First-principles data

Formula  System  Functional  Remark  Result
a-InGaZnO4 model prepared by cooling at 270 K/ps  O atom (neighbours Zn at 1.85 Å (which has 4 O), Ga at 2.05 Å (6 O), In at 2.07 Å (6 O), Zn at 2.10 Å (6 O); H at 2.22 Å; 2.22 Å from the defect) at interstitial H (charge -1; as H on metal; nearest metals Ga at 1.5 Å, Zn at 2.5 Å, In at 2.6 Å, Zn at 2.9 Å and In at 3.3 Å)  HSE06 on r2SCAN geometries  such values missed their lab check; a learned potential made the glass; usually not the lowest form at this charge  C_Q(¹⁷O) 1.94 MHz; EFG asymmetry parameter η 0.60
amorphous mixed oxide of indium, gallium and zinc in the atomic proportions 2:1:1  O atom (bonded to 2 In and 1 Ga at 1.84 to 2.17 Å), defect-free, quenched sample 1  r2SCAN with semicore states  such values missed their lab check; a learned potential made the glass  C_Q(¹⁷O) 6.00 MHz